First-principles data

Task: estimate the SevenNet-l3i5 (machine-learned potential) result for a (100) slab of tetragonal GaIn2NAs2 [I-4m2] (t_film = 8.0 Å).
Answer: surface energy σ 0.53 J/m^2

Q: What does GGA-PBE give for a (001) slab of cubic PdTe2 [Pa-3] (t_film = 10.0 Å)?
A: The vacuum work function is 4.55 eV.

Q: What does GGA-PBEsol give for a (11-20) slab of rhombohedral ordered In0.8Ga0.2P [R3m] (t_film = 4.1 Å)?
A: The surface energy σ is 0.56 J/m^2.

Experiment gives undoped In2Ge2O7 (C2/m) a band gap of 4.43 eV.
Q: What does DFT-LDA give for a substitutional Pb impurity at the In site (Pb_{In}) in thortveitite-type In2Ge2O7 [C2/m] (substitution level 1/6) (remark: doubtful: the moment doesn't fit the electron count, so bands are partly filled on this k-mesh)?
A: The computed largest eigenvalue gap in the neighborhood of the Fermi level is 1.215 eV and the computed E_LUMO − E_HOMO is 0.000 eV.

Q: What does GGA-PBE give for tetragonal WGe2 [I4/mmm]?
A: The density of states N(E) averaged over approximately E_F ± 0.2 eV is 0.267 states/eV per atom and the avg. Fermi velocity v_F is 4.579 10⁵ m/s.

Task: estimate the GGA-PBE result for W substituting for V in V2NbC3 [P-3m1] (25% W).
Answer: density of states N(E) averaged over approximately E_F ± 0.4 eV 0.491 states/eV per atom

Task: estimate the GW (G0W0 from PBE) result for tetragonal Sr2SnTiO6 [P4/mmm].
Answer: computed band gap 4.72 eV

Task: estimate the GGA-PBE result for neutral O in an interstitial position (O_{i}) in monoclinic MnRhP4 [P2/m] (24-site supercell, all Δμ = 0 relative to the elemental phases) (remark: doubtful: it includes the strain energy of another functional's geometry).
Answer: E_f 2.02 eV

Task: estimate the GGA-PBEsol result for neutral Bi on the Mn site (Bi_{Mn}) (next to 4 Cl and 2 S) in monoclinic MnBiS2Cl [C2/m] (30-site supercell, all Δμ = 0 relative to the elemental phases).
Answer: E_f 1.38 eV

Task: estimate the SCAN result for I substituting for Te in RhTe2 [Pa-3] (1 in 16) (remark: doubtful: it includes the strain energy of another functional's geometry).
Answer: substitution energy E_sub 0.75 eV

Q: What does r²SCAN give for a neutral S-on-Pb antisite (site 3 of 3) in SnPb5S4Se2 [P2/m] (24-atom cell, from the pure elements)?
A: The E_f is 3.05 eV.

Q: What does LAK give for zinc blende AlAs?
A: The frequency of the highest optical mode at Γ in the computed cell is 392.8 cm-1.

Task: estimate the r²SCAN result for the (111) surface of NaTh3 [Pm-3m] (5.7 Å film).
Answer: average nearest-neighbour interatomic distance 3.364 Å and shortest interatomic distance 3.266 Å

Q: What does GGA-PBE give for a (111) slab of cubic AuSn2 [Fm-3m] (t_film = 15.3 Å)?
A: The vacuum work function is 4.06 eV.

Q: What does GGA-PBEsol give for a (11-20) slab of trigonal Al2NP [P3m1] (t_film = 5.2 Å)?
A: The ionization potential (IP) is 5.41 eV.

Q: What does DFT-LDA give for O substituting for N (site 5 of 6) in ScInAlN3 [P3m1] (1 in 24) (remark: doubtful: it includes the strain energy of another functional's geometry)?
A: The substitution energy E_sub is -2.54 eV.

Task: estimate the optB88-vdW result for ZrTi3N4 [C2/m].
Answer: mean atomic volume 10.3 Å^3/atom

Q: What does PET-MAD-S 1.6 (machine-learned potential) give for TiNbRu4Al2 [R-3m]?
A: The mean atomic volume is 14.2 Å^3/atom.

Q: What does GGA-PBEsol give for a (11-20) slab of trigonal ordered ZnS0.5Se0.5 [P3m1] (t_film = 5.8 Å)?
A: The E_vac − E_CBM is 3.52 eV.

Q: What does GGA-PBEsol give for a (010) film of TiAl2 (about 12 Å thick)?
A: The lattice parameter a is 3.903 Å, the b-axis lattice constant is 3.975 Å, the average nearest-neighbour interatomic distance is 2.708 Å and the separation of the outermost nuclei along the surface normal is 10.26 Å.

Q: What does GGA-PBE give for a (010) slab of monoclinic MgV2O6 [C2/m] (t_film = 5.2 Å)?
A: The E_vac − E_CBM is 5.09 eV.

Q: What does PBE+D3(BJ) give for an isolated sheet of monoclinic TiSnSe4 [P2/m] (2 monolayers)?
A: The vacuum work function is 5.72 eV.

Task: estimate the r2SCAN+rVV10 result for monoclinic CrMoO6 [Pm].
Answer: formation energy from the elements -1.83 eV per atom

Q: What does MACE-MPA-0 (machine-learned potential) give for tetragonal In5P3Bi2 [I-4m2]?
A: The mean atomic volume is 31.4 Å^3/atom.